* Ir3ZnGa2 (space group P4/mmm): r²SCAN lowest Γ-point phonon frequency excluding acoustic modes (imaginary reported as negative) 67.30 cm-1
* orthorhombic MgLi₂Cl₄ (space group Cmmm, orthorhombic): r²SCAN density ρ 2.187 g/cm^3, average nearest-neighbor distance ⟨d_NN⟩ 2.515 Å, a 7.278 Å, b 10.35 Å, lattice constant c 3.629 Å, average distance between Cl and its 4 nearest neighbours 2.547 Å
* rhombohedral CsBrF₂ (space group R3̄m, rhombohedral), (0001) biaxial strain, ε = -1.5%: MS0 atomic volume 23.9 A^3/atom
* tetragonal NbRb₂SeBr₄Cl (space group I4mm, tetragonal): GGA-PBEsol E_form -1.41 eV atom⁻¹